{"compound": "AgAuNi2Pd2Sn2", "space_group": "P3m1", "system": "2 + 2 superlattice", "method": "DFT-PBEsol", "crystal density [g/cm³]": 10.18, "average nearest-neighbor distance [Å]": 2.505, "length of lattice vector a [Å]": 3.990, "cell length c [Å]": 20.64, "mean interatomic distance between gold and its 8 nearest neighbouring atoms [Å]": 2.742, "mean interatomic distance between silver and its 8 nearest neighbouring atoms [Å]": 2.774}
{"compound": "monoclinic Zr₂GeSiO₈", "space_group": "Pm, #6", "method": "HSE06@PBE", "calculated band gap [eV]": 4.29}